DFT results

Task: estimate the rVV10 result for C<sub>26</sub>H<sub>8</sub>Cl<sub>2</sub>F<sub>14</sub>N<sub>2</sub>O<sub>4</sub> (space group P-1, No. 2).
Answer: volume 11 Å³ per atom

Task: estimate the TM result for Au<sub>8</sub>InSn<sub>2</sub> (space group C2/m, No. 12).
Answer: volume 19 Å³ per atom

Q: What does MACE-MPA-0 (machine-learned potential) give for Mn<sub>3</sub>Co<sub>4</sub>Ga (space group P4/mmm, No. 123)?
A: The volume is 12 Å³ per atom.

Q: What does MACE-MPA-0 (machine-learned potential) give for Ag<sub>2</sub>CuNTe<sub>4</sub> (space group P-42c, No. 112)?
A: The volume is 26 Å³ per atom.

Q: What does SevenNet-l3i5 (machine-learned potential) give for MnFeCo<sub>3</sub>Ni<sub>3</sub> (space group Cmmm, No. 65)?
A: The volume is 11 Å³ per atom.

Q: What does r²SCAN give for Mg<sub>4</sub>Pt<sub>2</sub>Ag (space group R-3m, No. 166) ((0001) in-plane biaxial strain of -2.4%)?
A: The volume is 18 Å³ per atom.

Q: What does HSE give for PtGa<sub>2</sub>SnO<sub>6</sub> (space group R3, No. 146)?
A: The volume is 11 Å³ per atom.

Task: estimate the r²SCAN result for BaCaCd<sub>2</sub>Bi<sub>4</sub> (space group Imma, No. 74).
Answer: volume 32 Å³ per atom